Computed values

1. low-density a-InGaZnO4 (ρ = 5.24 g/cm³), O atom (bonded to 1 Ga and 2 Zn; 2.68 Å from the defect) at an O vacancy holding one H (charge -1; as H on metal; the missing O was bonded to 1 Ga and 2 Zn; nearest metals Zn at 1.3 Å, Zn at 1.6 Å, Ga at 1.7 Å, In at 3.1 Å and Zn at 3.5 Å): HSE06 on r²SCAN geometries (remark: such values missed their lab check; a learned potential made the glass; metals trap two of the electrons, and in HSE06 such forms are almost never as stable as charge +1) quadrupole coupling C_Q of ¹⁷O 5.57 MHz
2. amorphous multicomponent oxide with In, Ga and Zn cations in a mole ratio of 2:1:1, O atom (bonded to 2 In and 1 Ga at 1.91 to 2.15 Å), no defects, quench #4: r²SCAN with semicore states (remark: such values missed their lab check; a learned potential made the glass) quadrupole coupling C_Q of ¹⁷O 5.89 MHz
3. amorphous In-Ga-Zn oxide (In:Ga:Zn = 4:2:3), O atom (bonded to 4 In; 3.08 Å from the defect) at interstitial H (charge +1; as a hydroxyl; nearest metals Zn at 2.3 Å, Zn at 2.6 Å, Zn at 2.7 Å, In at 2.8 Å and In at 2.8 Å): HSE06 on r²SCAN geometries (remark: such values missed their lab check; a learned potential made the glass) quadrupole coupling C_Q of ¹⁷O -2.18 MHz
4. amorphous multicomponent oxide with In, Ga and Zn cations in a mole ratio of 1:1:4, O atom (bonded to 1 In and 3 Zn; 3.61 Å from the defect) at interstitial H (charge +1; as a hydroxyl; nearest metals Zn at 2.3 Å, Zn at 2.4 Å, Zn at 2.5 Å, Zn at 2.6 Å and In at 2.7 Å): LAK on r²SCAN geometries (remark: such values missed their lab check; a learned potential made the glass) quadrupole coupling C_Q of ¹⁷O -1.81 MHz
5. amorphous In-Zn oxide (In:Zn = 1:2), O atom (bonded to 4 Zn at 1.89 to 2.03 Å), defect-free, quenched sample 2: HSE06 on r²SCAN geometries (remark: such values missed their lab check; a learned potential made the glass) quadrupole coupling C_Q of ¹⁷O 1.09 MHz